lithium copper phosphide Li2CuP (P6_3/mmc), Cd substituting for Li (Cd_Li), 1 in 16; r²SCAN; substitution energy 2.1 eV
ordered W0.75Mo0.25Se2 (P-6m2), Sb substituting for W (Sb_W) (site 2 of 2), 1 in 9; SCAN (remark: doubtful: it includes the strain energy of another functional's geometry); substitution energy 4.4 eV
barium hafnium tantalum oxide Ba2HfTaO6 (P4/mmm), P substituting for O (P_O) (next to 1 Hf and 1 Ta), 1 in 18; SevenNet-0 (machine-learned potential); substitution energy 5.6 eV
NbWSe2Te2 (P3m1), Sb substituting for Te (Sb_Te) (next to 3 Nb), 1 in 8; optB88-vdW (remark: doubtful: it includes the strain energy of another functional's geometry); substitution energy 0.9 eV
VSiC2 (R3m), In substituting for vanadium (In_V), 1 in 7; GGA-PBEsol (remark: doubtful); substitution energy 1.4 eV
barium zirconium titanium oxide Ba2ZrTiO6 (Fm-3m), Pb substituting for Ba (Pb_Ba), 1 in 8; GGA-PBEsol; substitution energy 4.4 eV
cubic BAs, Se substituting for As (Se_As), 1 in 16; r²SCAN (remark: doubtful: it includes the strain energy of another functional's geometry); substitution energy 2.0 eV
zinc aluminum gallium selenide ZnAlGaSe4 (I-4), Ge substituting for Ga (Ge_Ga), 1 in 5; r²SCAN; substitution energy 2.0 eV
YSi2 (P6/mmm), Hf substituting for Y, 1 in 12; GGA-PBE (remark: doubtful: it includes the strain energy of another functional's geometry); substitution energy 1.3 eV
GeBi2Te4 (R-3m), Sb substituting for Bi (Sb_Bi), 1 in 8; rev-vdW-DF2; substitution energy 0.2 eV
indium gallium aluminum nitride InGaAlN3 (Cm), Ge substituting for In (Ge_In) (site 1 of 2), 1 in 6; LDA (remark: doubtful: it includes the strain energy of another functional's geometry); substitution energy 0.3 eV
TiNbCN (P4/mmm), Pb substituting for Nb, 1 in 8; GGA-PBEsol; substitution energy 8.2 eV
L12 LaTl3, Cd substituting for Tl (Cd_Tl), 1 in 24; PET-MAD-S 1.6 (machine-learned potential); substitution energy 0.1 eV
chalcopyrite CdGeP2, Tl substituting for Cd (Tl_Cd), 1 in 8; GGA-PBE (remark: doubtful: it includes the strain energy of another functional's geometry); substitution energy 1.3 eV
magnesium cadmium tin oxide Mg2CdSnO4 (Pm), Cu substituting for Mg (Cu_Mg) (site 1 of 2), 1 in 8; rev-vdW-DF2; substitution energy 4.2 eV
gold lead phosphide Au2PbP2 (Cmcm), Sn substituting for P (Sn_P), 1 in 12; GGA-PBEsol (remark: doubtful: it includes the strain energy of another functional's geometry); substitution energy 1.1 eV
intermetallic La3Sn (Pm-3m), Cd substituting for Sn (Cd_Sn), 1 in 8; PET-OMAD-S (machine-learned potential); substitution energy 1.3 eV
Zn2HfGeO6 (R3), V substituting for Ge, 1 in 4; GGA-PBEsol; substitution energy -1.5 eV
strontium silver lead oxide SrAg4PbO4 (C2), Cl substituting for O (Cl_O) (3-fold site), 1 in 12; GGA-PBEsol; substitution energy 1.4 eV
HfZrCN (R3m), Ti substituting for Hf (Ti_Hf), 1 in 7; GGA-PBE; substitution energy 0.4 eV
barium zirconium ruthenium oxide Ba2ZrRuO6 (P4/mmm), Sr substituting for Ba (Sr_Ba), 1 in 8; r²SCAN; substitution energy 0.1 eV
intermetallic AlZr (P-6m2), W substituting for Zr (W_Zr), 1 in 18; GGA-PBE; substitution energy 0.7 eV
B1 PbTe, Sb substituting for Te (Sb_Te), 1 in 16; SevenNet-l3i5 (machine-learned potential); substitution energy 0.9 eV
Os (P6_3/mmc), substitutional Ag atom (Ag_Os), 1 in 36; SevenNet-0 (machine-learned potential); substitution energy 2.5 eV